DFT results

crystal & symmetry & system & theory & result \\
\hline
CuPt-ordered InAlP2 & R3m & (11-20) surface, 8.1 Å film & PBEsol+D3(BJ) & ionization potential 5.44 eV \\
(100) Cd5Se2Te3 surface & I-4m2, tetragonal & 4.5 Å film & PBEsol+D3 & E_vac − E_CBM 3.46 eV \\